compound  case  method  remark  E_seg (layer 6 → top layer), negative if favorable [eV]  total-energy difference E_2nd layer − E_6th layer [eV]  6th-to-3rd-layer segregation energy, negative when segregation is favoured [eV]  segregation energy from layer 6 to layer 4, negative if favorable [eV]
clean AlSb(110)  neutral Ga atom on Al's site, 1.61 nm² cell  HSE06-D3(BJ)//r2SCAN+rVV10  r2SCAN+rVV10 missed its lab check  -0.18  0.04  0.00  0.00
clean AlSb(110) surface  neutral Te atom on Sb's site, in-plane supercell area 1.61 nm²  HSE06-D3(BJ)//r2SCAN+rVV10  r2SCAN+rVV10 missed its lab check; its electronic state is in doubt; may include the trapping of the dopant's carrier; the reference's carrier lies at the surface, so it depends on that one's depth  -0.83  -0.13  -0.29  -0.22